compound, functional, remark, result
"Fm-3m LiF (100) covered by P4_2/nmc ZrO2 (001), coincidence cell 2", r2SCAN+rVV10, -, interfacial work of separation 0.538 J m⁻²; shortest film–substrate distance 1.89 angstrom; interface dipole potential step ΔV 1.01 eV
F-43m GaP (100) covered by P4_2/nmc ZrO2 (100), r2SCAN+rVV10, -, interfacial work of separation 1.33 J m⁻²; shortest film–substrate distance 1.89 angstrom; interface dipole potential step ΔV -1.31 eV
R-3m Ba2NF (10-14) covered by F-43m AlP (110), r2SCAN+rVV10, -, interfacial work of separation 1.01 J m⁻²; shortest film–substrate distance 1.85 angstrom; interface dipole potential step ΔV 2.45 eV
P4/nmm BaZrN2 (001) covered by Fm-3m Rh (100), r2SCAN+rVV10, this method failed a lab check: work of separation, interfacial work of separation 1.54 J m⁻²
R-3m AgInO2(11-20) on P-3m1 HfS2(0001), r2SCAN+rVV10, -, interfacial work of separation 0.442 J m⁻²; shortest film–substrate distance 2.82 angstrom; interface dipole potential step ΔV -0.186 eV
P6_3mc ZnO (0001)A covered by R-3m NaErS2 (0001), r2SCAN+rVV10, -, interfacial work of separation 1.51 J m⁻²; shortest film–substrate distance 2.13 angstrom; interface dipole potential step ΔV -2.97 eV
Pm-3m Ni3Si (111) covered by Fm-3m Al (111), r2SCAN+rVV10, -, interfacial work of separation 3.49 J m⁻²; shortest film–substrate distance 2.36 angstrom; ΔΦ (Al relative to Ni3Si) -1.05 eV
"Pm-3m SrTiO3 (100) covered by Fm-3m LaN (100), coincidence cell 3", r2SCAN+rVV10, -, interfacial work of separation 2.25 J m⁻²; shortest film–substrate distance 1.92 angstrom; interface dipole potential step ΔV -2.20 eV